First-principles data

| Compound | Symmetry | System | Theory | Remark | Result |
|---|---|---|---|---|---|
| Si dangling bond (backed by two N and one O) with added Cl near the interface of SiO2 on Si3N4 | - | 0.7 Å into the a-Si3N4 from interface 2 | HSE06 | one site in one model | net spin moment (charge state 0) 0.00 μB; length of the Cl atom's shortest bond, to Si (charge state 0) 2.023 Å; intrinsic atomic orbital (IAO) charge of the Cl atom (charge state 0) -0.26 e |
| indium gallium oxide (amorphous, 1 In per 1 Ga) | - | O atom (bonded to 2 In and 1 Ga at 1.82 to 2.14 Å), pristine structure from quench run 2 | r2SCAN with semicore states | such values missed their lab check; a learned potential made the glass | quadrupole coupling C_Q of ¹⁷O 5.73 MHz |
| tetragonal diplatinum silicide | I4/mmm | (213) surface, outer planes as cut: Pt/Si/Pt/Pt at depths of 0.0/0.3/0.7/1.3 Å, axes: 4.0 × 4.0 × 6.0 Å | optB88-vdW//rev-vdW-DF2 | not checked against measurements | surface energy 1.52 J/m2 |
| GeSi3 | P-4m2 | Gd on Ge's site, an ordered alloy | DD-RSH-CAM | may be too deep; this method missed its lab check; 4f levels left out | transition level above valence band (0/-1) 0.40 eV; transition level below conduction band (0/-1) 0.50 eV |
| gallium zinc oxide (amorphous, 1 Ga per 2 Zn) | - | Ga atom (bonded to 4 O at 1.81 to 1.92 Å), pristine structure from quench run 2 | r2SCAN with semicore states | such values missed their lab check; a learned potential made the glass | quadrupole coupling C_Q of ⁷¹Ga 24.5 MHz |
| substrate-free film of 10 cation planes cut parallel to (110) from a halite-type MgO crystal (Fm-3m) | - | 2 adsorbed HF per face in a 2×2 cell (50 Å²) | r2SCAN on r2SCAN+rVV10 geometries | not checked against measurements | surface energy (mean of both faces, relative to the crystal and free HF at 0 K) 0.41 J/m2; energy relative to the bulk rock salt (Fm-3m) phase and free HF at 0 K 63.0 meV per cation; energy change from the bare film (per HF taken up, negative if favorable) -3.267 eV |
| aqueous half-reaction [MoO2F(OH)(H2O)2] + e⁻ ⇌ [MoOF(OH)3]⁻ + H2O | - | - | ωB97M-V/C-PCM//B3LYP-D4 with no outer waters and a literature proton hydration energy | the same calculation in ωB97M-V/SMD missed its lab check | standard reduction potential vs SHE 0.24 V |
| cubic platinum | Fm-3m | shear plane (001), shear direction [100], remaining stresses zero | PBEsol | not checked against measurements; sensitive to the electronic smearing | engineering shear strain at the peak stress 5.7 % |
| carbon atom replacing sulfur in a free-standing 1T-HfS2 monolayer | - | - | rev-vdW-DF2 | - | most stable charge with Fermi level in mid gap 0.00 e |
| water-solvated [MoO2(C2H3O3)(OH)(H2O)] complex | - | octahedral, singlet, ligand bound by 1 alcohol OH and 1 carboxyl O, protonated at coordinated alcohol O; ligand, in any protonation state: glycolate | ωB97M-V/SMD//B3LYP-D4 with 12 explicit outer waters | - | total intrinsic atomic orbital charge on the outer waters 0.17 e |
| hydrogenated a-SiC containing 42 atom % H (Si40C44H60 supercell) | - | one triplet O2 molecule | r2SCAN+rVV10 | not checked against measurements; the glass is a bond-switching model; the search can miss sites where the gas takes an electron or reacts | solution energy at the lowest site (from the free gas, negative if bound, median over 5 cells) -0.17 eV; solution energy at the lowest site with zero-point energy (from the free gas, negative if bound, median over 5 cells) -0.14 eV |
| anatase TiO2 with 1 V for Ti and 1 N for O in 8 formula units | - | lowest arrangement found, stress-free, space group Cm, the ideal anatase cell's axes a ≤ b | r2SCAN+rVV10 | not checked against measurements; includes local shifts around the defects | mean polar displacement of Ti along a 0.000 Å; mean polar displacement of Ti along b 0.002 Å; mean polar displacement of Ti along c 0.007 Å; ionic polarization from formal charges 9.2 μC/cm² |
| gas-phase dissociation PH2(SMe)⁺ → PH2⁺ + SMe | - | - | ωB97M-V//ωB97X-D3(BJ) | not checked against measurements | dissociation energy at 0 K 3.83 eV |
| InGaZnO4 (amorphous) | - | O atom (neighbours Ga at 1.83 Å (which has 3 O), Ga at 1.92 Å (5 O), Zn at 1.92 Å (4 O); 3.72 Å from the defect) at an O vacancy holding one H (charge 0; as H on metal; the missing O was bonded to 1 Ga and 2 Zn; nearest metals Zn at 1.9 Å, Ga at 1.9 Å, Zn at 2.2 Å, Ga at 2.8 Å and Zn at 2.9 Å) | HSE06 on r2SCAN geometries | not checked against measurements; a learned potential made the glass; the structure isn't a minimum in HSE06; this form is never the stable one in HSE06 | isotropic ¹⁷O hyperfine coupling -33.6 MHz; principal ¹⁷O hyperfine value (smallest in size) -18.8 MHz; principal ¹⁷O hyperfine value (middle in size) -19.4 MHz; principal ¹⁷O hyperfine value (largest in size) -62.6 MHz |
| tetragonal AlRe2 | I4/mmm | randomly distributed substitutional Al on Re sites, 6.2 defects per 100 lattice sites, i.e. 9% of the Re sublattice, static lattice, directionally averaged | r2SCAN + Kubo-Greenwood on PBEsol geometries | not checked against measurements | residual resistivity 180 μΩ cm; residual resistivity per defect concentration 29 μΩ cm per % of sites |
| bare (0001) face of ruthenium | - | reaction [CH3S]* + Ru(tmm)(CO)3 → [CH3S]Ru(tmm)(CO)2* + CO (Ru(tmm)(CO)3 = tricarbonyl(trimethylenemethane)ruthenium) at a full inhibitor layer of methanethiol (bound by MeSH → CH3S* + ½ H2; 6.3 per nm²), A = 1.57 nm² per cell | r2SCAN+rVV10 | not checked against measurements; the separated products may be too high | reaction energy (from the separated reactants to the separated products) 1.17 eV |